Pr2Co15Ga2 (R-3m) by r²SCAN => shear modulus 49 GPa, Young's modulus of elasticity 132 GPa
ordered Ba0.25Sr0.75MnO3 (P-6m2) by r2SCAN+U => shear modulus 79 GPa, Young's modulus of elasticity 199 GPa
TiTaSe4 (P2/m) by r2SCAN+D4 => shear modulus 26 GPa, Young's modulus of elasticity 64 GPa
NaMg2F5 (Cmcm) by r²SCAN => shear modulus 27 GPa, Young's modulus of elasticity 73 GPa
MgNi4O6 (Cmcm) by r²SCAN => shear modulus 79 GPa, Young's modulus of elasticity 209 GPa
KGe3As3 (Pnma) by r2SCAN+rVV10 => shear modulus 17 GPa, Young's modulus of elasticity 39 GPa
La5Au2 (C2/c) by r²SCAN => shear modulus 13 GPa, Young's modulus of elasticity 35 GPa
Y3WO7 (C2221) by r²SCAN => shear modulus 59 GPa, Young's modulus of elasticity 156 GPa